| Compound | Symmetry | Method | Result |
|---|---|---|---|
| Cu8Ge | I4/mmm | r2SCAN | formation energy 0.01 eV/atom |
| HfCuB | Cmcm | r2SCAN | reflectance (450 nm) 45 %; reflectance (550 nm) 46 %; reflectance (633 nm) 49 %; reflectance (650 nm) 49 % |
| Mg2Pt4CuSi3 | P-4m2 | r2SCAN | states at the Fermi level 0.30 per eV per atom |
| Ti$_{4}$MnCo$_{5}$ | P4/mmm, #123 | r2SCAN | shear modulus 93.2 GPa; Young's modulus 234 GPa; Poisson ratio 0.26; density 6.88 g/cm³; hydrostatic bulk modulus 161 GPa; universal anisotropy index 0.04 |